DFT results

wurtzite AlN, C-for-N substitution (C_{N}), total magnetic moment 1 μB for q = +4 and 0 μB for q = +3 by HISS (remark: it has rearranged away from the named sites; one charge is never the lowest (negative U); an unsure charge correction; such barriers missed their lab check, and real ones can be far lower) => classical h⁺ capture barrier (CCD curve crossing, q_initial = +3) 0.05 eV, Eb (Marcus), hole capture, q = +3 0.04 eV
TiS (space group P-6m2), r2SCAN structure by r²SCAN + Boltzmann transport with a constant relaxation time (remark: this method missed its lab check on Hall coefficients for a constant mean free path; a component's sign depends on the scattering that is assumed) => ordinary RH (B ∥ a, B → 0, 295 K) 120 ×10⁻¹⁰ m³/C, low-field ordinary Hall coeff. (295 K, B ∥ c, n-type negative) 67.4 ×10⁻¹⁰ m³/C, orientationally averaged weak-field ordinary Hall coefficient at 295 K 103 ×10⁻¹⁰ m³/C